Computed values

hessite (Ag2Te) by r2SCAN+rVV10 -> shear modulus 13 GPa, modulus of elasticity in tension 36 GPa
EuBe2As2 (space group P-3m1, #164) by r2SCAN meta-GGA -> shear modulus 49.3 GPa, modulus of elasticity in tension 121 GPa